Crystal  Space group  System  Theory  Result
zinc tetraphosphide  P2_1/c  -  DFT (LDA)  polycrystalline shear modulus in the Voigt-Reuss-Hill approximation 40.04 GPa; modulus of elasticity (Hill average) 101.6 GPa; isotropic Poisson ratio (VRH) 0.269; longitudinal wave velocity of the polycrystalline aggregate 5.935 km/s; S-wave velocity of the polycrystalline material 3.334 km/s; θD from elastic constants 425.8 K
NbWS4  -  sheet  MACE-MPA-0 (machine-learned potential)  heat of formation -0.93 eV/atom